Calculated properties

Zr$_{3}$Nb$_{2}$C$_{4}$ (#12), on the lattice of Ti3Nb2C4; MS-B86bl; calculated band-gap energy: 0.0 eV
CdSb$_{2}$ (#98); PET-MAD-S 1.6 (machine-learned potential); VRH shear modulus G: 17.85 GPa; Hill-averaged Young's modulus: 45.26 GPa; C$_{11}$: 40.86 GPa; C$_{12}$: 25.69 GPa; C$_{13}$: 25.73 GPa; C$_{33}$: 60.71 GPa
HgVC$_{4}$N$_{4}$S$_{4}$ (#82); MS-B86bl; maximum spin magnetic moment on a single atom: 1.533 Bohr magnetons
HfZrO$_{4}$ (#7); r2SCAN; mean atomic volume: 11 Å3/atom
Ru$_{8}$Al (#139); PET-OMat-S (machine-learned potential); enthalpy of formation: 0.3 eV/atom
CoPt$_{6}$Sn (#123), +2% biaxial strain in the (001) plane; r2SCAN; net magnetization: 0.5 μB per atom
CdS (#160), +3% uniaxial strain along [1-100]; LDA; effective mass of electrons: 0.12 mₑ; vs lab value: unstrained CdS (phase not stated): electron mass = 0.21 m_e (averaged effective mass)
K$_{2}$Ag$_{2}$TiS$_{4}$ (#1); HSE06 (remark: doubtful: it includes the strain energy of another functional's geometry); E$_{rel}$ (reference: C222 ordering, 100% unlike pairs): 108.8 meV per atom